hexagonal SiC [P6₃mc, no. 186], interstitial N at the C core of the basal 90° Shockley partial, 4H polytype, Burgers vector 1/3⟨1-100⟩, line along ⟨11-20⟩, glide plane (0001), core structure: glide set, with the single-period reconstruction, one defect per 12.3 Å of line
functional: HSE06 on r2SCAN geometries
remark: the same calculation in r2SCAN missed its lab check in Si; the core shifts or is rebuilt, so it depends on the defects' spacing
binding energy to the dislocation (positive if they attract, Fermi level at mid-gap, charge +1 at the core and 0 in the bulk): 6.11 eV
binding energy to the dislocation (positive if they attract, charge +1): 6.73 eV
binding energy to the dislocation (positive if they attract, charge 0): 5.72 eV
binding energy to the dislocation (positive if they attract, charge -1): 5.15 eV